Computed values

r2SCAN meta-GGA predicts that barium zinc vanadium oxide (Ba₂ZnV₂O₈) (P2₁/c) has a highest polar longitudinal optical phonon frequency of 948 1/cm. r2SCAN meta-GGA gives La₂Ta₂O₇F₂ (C2/m) a highest polar longitudinal optical phonon frequency of 965 1/cm. r2SCAN meta-GGA gives silicon (C2/m) a highest polar longitudinal optical phonon frequency of 500 1/cm. Experimentally, Si (Fd-3m) has a zone-centre LO phonon of 520 cm⁻¹ (Raman scattering). r2SCAN meta-GGA gives hexagonal delafossite YCuO₂ a highest polar longitudinal optical phonon frequency of 726 1/cm. r2SCAN meta-GGA gives yttrium scandium sulfide (YScS₃) (Pnma) a highest polar longitudinal optical phonon frequency of 408 1/cm. r2SCAN and r2SCAN+rVV10 gives AgAlTeSe (I2₁2₁2₁) a highest polar longitudinal optical phonon frequency of 368 1/cm. r2SCAN and PBEsol+U gives thiospinel magnesium thiochromite a highest polar longitudinal optical phonon frequency of 407 1/cm. r2SCAN+U and HSE06 predicts that potassium hexafluorocobaltate(III) (C2/m) has a highest polar longitudinal optical phonon frequency of 556 1/cm. r2SCAN meta-GGA predicts that BiGa₂OF₇ (Imm2) has a highest polar longitudinal optical phonon frequency of 717 1/cm. r2SCAN+U and HSE06 predicts that CaCrP₂O₇ (P1̄) has a highest polar longitudinal optical phonon frequency of 1244 1/cm. r2SCAN+U and HSE06 gives VMoO5 (Cm) a highest polar longitudinal optical phonon frequency of 1011 1/cm. r2SCAN and r2SCAN+rVV10 predicts that Ba₂Ca₂Sb₂O (I4/mmm) has a highest polar longitudinal optical phonon frequency of 333 1/cm. r2SCAN and r2SCAN+rVV10 predicts that cesium cadmium chloride (Cs₃CdCl₅) (I4/mcm) has a highest polar longitudinal optical phonon frequency of 288 1/cm. r2SCAN meta-GGA predicts that copper aluminum selenide (CuAl₅Se₈) (C2) has a highest polar longitudinal optical phonon frequency of 426 1/cm. PBEsol+U gives Cu₂PO₄ (P1̄) a highest polar longitudinal optical phonon frequency of 1170 1/cm. r2SCAN and r2SCAN+rVV10 gives C12H22CaO14 (C2) a highest polar longitudinal optical phonon frequency of 3496 1/cm. r2SCAN and r2SCAN+rVV10 gives RbSbS₂ (P1̄) a highest polar longitudinal optical phonon frequency of 365 1/cm. r2SCAN meta-GGA gives barium praseodymium zinc oxide (BaPr₂ZnO₅) (I4/mcm) a highest polar longitudinal optical phonon frequency of 650 1/cm. r2SCAN and HSE06 gives copper scandium oxide (Cu₃ScO₆) (Cmmm) a highest polar longitudinal optical phonon frequency of 701 1/cm. r2SCAN meta-GGA predicts that α-magnesium sulfate has a highest polar longitudinal optical phonon frequency of 1301 1/cm. r2SCAN meta-GGA predicts that LiAsSe2 (Cc) has a highest polar longitudinal optical phonon frequency of 300 1/cm. r2SCAN and r2SCAN+rVV10 predicts that cadmium indium bromide (CdInBr₃) (Pnma) has a highest polar longitudinal optical phonon frequency of 173 1/cm. r2SCAN and r2SCAN+rVV10 gives Ge₂O₃ (R3̄) a highest polar longitudinal optical phonon frequency of 736 1/cm. r2SCAN meta-GGA gives sodium orthoantimonate (P2/c) a highest polar longitudinal optical phonon frequency of 682 1/cm. r2SCAN+U and HSE06 gives SmCrO3 (Pnma) a highest polar longitudinal optical phonon frequency of 716 1/cm. r2SCAN meta-GGA predicts that BaTe₃O₈ (C2/c) has a highest polar longitudinal optical phonon frequency of 779 1/cm. r2SCAN meta-GGA predicts that lithium indium molybdate (C2/c) has a highest polar longitudinal optical phonon frequency of 972 1/cm. r2SCAN meta-GGA predicts that LaRhTeO6 (P-31c) has a highest polar longitudinal optical phonon frequency of 698 1/cm. r2SCAN and HSE06 predicts that Cu(AsF₆)F (Imma) has a highest polar longitudinal optical phonon frequency of 792 1/cm. r2SCAN meta-GGA predicts that CsIn5S8 (C2/m) has a highest polar longitudinal optical phonon frequency of 349 1/cm. r2SCAN meta-GGA predicts that ilmenite-type lithium tantalate (R3̄) has a highest polar longitudinal optical phonon frequency of 803 1/cm. r2SCAN+rVV10 and HSE06 gives (O₂)BiF₆ (P1̄) a highest polar longitudinal optical phonon frequency of 1822 1/cm.